thallium pyrovanadate (P-3m1), +1% uniaxial strain along [1-100] by PW91 (remark: doubtful) => average electron effective mass 1.26 mₑ
L12 FePd3 by PBE => ρ 10.60 g cm⁻³, mean distance to the closest neighbouring atom 2.749 angstrom, unit-cell edge length a 3.888 angstrom, ⟨d⟩ from the Pd site to its 12 NNs 2.749 angstrom; vs experimental value: a = 3.852 Å (AuCu3 type, 296 K, partially ordered, 12% Pd on Fe sites, neutron powder diffraction)